First-principles data

r2SCAN run on Ir3Cr (Pmmn, #59) finished: mean Bader atomic volume of chromium = 8.8 Å^3, mean Bader atomic volume of iridium = 15.4 Å^3
r2SCAN run on Zn6Cu5Ni (Cmmm, #65) finished: mean Bader atomic volume of nickel = 12.6 Å^3, mean Bader atomic volume of copper = 12.5 Å^3, mean Bader atomic volume of zinc = 12.0 Å^3
r2SCAN run on Rb2SrZn3F12 (R-3m) finished: mean Bader atomic volume of rubidium = 27.0 Å^3, mean Bader atomic volume of strontium = 16.3 Å^3, mean Bader atomic volume of zinc = 7.5 Å^3, mean Bader atomic volume of fluorine = 14.9 Å^3
r2SCAN run on InFe2Ti3 (P4/mmm, #123) finished: mean Bader atomic volume of titanium = 11.2 Å^3, mean Bader atomic volume of iron = 17.7 Å^3, mean Bader atomic volume of indium = 23.9 Å^3
r2SCAN run on InZn2Y (Pmma, #51) finished: mean Bader atomic volume of yttrium = 17.7 Å^3, mean Bader atomic volume of zinc = 16.8 Å^3, mean Bader atomic volume of indium = 29.4 Å^3
r2SCAN+rVV10 run on In4Br7 (C2/c) finished: mean Bader atomic volume of indium = 26.9 Å^3, mean Bader atomic volume of bromine = 37.9 Å^3
r2SCAN run on Cu15Mn2Y2 (R-3m, #166) finished: mean Bader atomic volume of yttrium = 15.1 Å^3, mean Bader atomic volume of manganese = 12.5 Å^3, mean Bader atomic volume of copper = 13.7 Å^3
r2SCAN run on HfInF5 (P2_1/c, #14) finished: mean Bader atomic volume of indium = 28.9 Å^3, mean Bader atomic volume of hafnium = 9.2 Å^3, mean Bader atomic volume of fluorine = 13.3 Å^3
r2SCAN+rVV10 run on γ-germanium monoselenide finished: mean Bader atomic volume of germanium = 17.4 Å^3, mean Bader atomic volume of selenium = 30.0 Å^3
r2SCAN run on Sc3As2 (Pnma) finished: mean Bader atomic volume of scandium = 13.5 Å^3, mean Bader atomic volume of arsenic = 31.1 Å^3
r2SCAN run on GaNi2Ca2 (Immm, #71) finished: mean Bader atomic volume of calcium = 14.5 Å^3, mean Bader atomic volume of nickel = 22.0 Å^3, mean Bader atomic volume of gallium = 23.2 Å^3
r2SCAN+rVV10 run on GaY8Te4Se3 (R-3m, #166) finished: mean Bader atomic volume of yttrium = 16.8 Å^3, mean Bader atomic volume of gallium = 34.6 Å^3, mean Bader atomic volume of tellurium = 40.1 Å^3, mean Bader atomic volume of selenium = 32.3 Å^3
r2SCAN run on KP4N7 (Pnma, #62) finished: mean Bader atomic volume of potassium = 18.9 Å^3, mean Bader atomic volume of phosphorus = 3.4 Å^3, mean Bader atomic volume of nitrogen = 15.6 Å^3
r2SCAN run on AlBaSi (P-6m2, #187) finished: mean Bader atomic volume of barium = 29.4 Å^3, mean Bader atomic volume of aluminum = 15.8 Å^3, mean Bader atomic volume of silicon = 38.6 Å^3
r2SCAN run on Hf6CoGe2 (P-62m) finished: mean Bader atomic volume of hafnium = 16.9 Å^3, mean Bader atomic volume of cobalt = 19.9 Å^3, mean Bader atomic volume of germanium = 24.0 Å^3
r2SCAN+rVV10 run on Cs4PbO4 (P21/c) finished: mean Bader atomic volume of cesium = 35.0 Å^3, mean Bader atomic volume of lead = 19.7 Å^3, mean Bader atomic volume of oxygen = 18.4 Å^3
r2SCAN run on SnPd6Ni (P4/mmm, #123) finished: mean Bader atomic volume of nickel = 11.4 Å^3, mean Bader atomic volume of palladium = 15.7 Å^3, mean Bader atomic volume of tin = 15.2 Å^3
r2SCAN run on RhScF6 (R-3, #148) finished: mean Bader atomic volume of scandium = 8.2 Å^3, mean Bader atomic volume of rhodium = 11.8 Å^3, mean Bader atomic volume of fluorine = 14.3 Å^3
r2SCAN run on Hf11N12 (P-1, #2) finished: mean Bader atomic volume of hafnium = 11.0 Å^3, mean Bader atomic volume of nitrogen = 12.8 Å^3
r2SCAN run on Rh3V (Pmmn, #59) finished: mean Bader atomic volume of vanadium = 9.1 Å^3, mean Bader atomic volume of rhodium = 14.9 Å^3
r2SCAN+U run on Fe2Sr3TeO9 (P-3c1, #165) finished: mean Bader atomic volume of strontium = 15.7 Å^3, mean Bader atomic volume of iron = 7.5 Å^3, mean Bader atomic volume of tellurium = 8.2 Å^3, mean Bader atomic volume of oxygen = 12.8 Å^3
r2SCAN run on Hf2CoRh (P4/mmm) finished: mean Bader atomic volume of hafnium = 13.8 Å^3, mean Bader atomic volume of cobalt = 17.3 Å^3, mean Bader atomic volume of rhodium = 21.9 Å^3
r2SCAN run on ZnPdRhLa2 (P2_1/m, #11) finished: mean Bader atomic volume of lanthanum = 23.6 Å^3, mean Bader atomic volume of rhodium = 23.4 Å^3, mean Bader atomic volume of palladium = 28.1 Å^3, mean Bader atomic volume of zinc = 17.1 Å^3
r2SCAN run on SrB5O7F3 (Cmc2_1, #36) finished: mean Bader atomic volume of strontium = 16.1 Å^3, mean Bader atomic volume of boron = 1.3 Å^3, mean Bader atomic volume of oxygen = 15.0 Å^3, mean Bader atomic volume of fluorine = 15.5 Å^3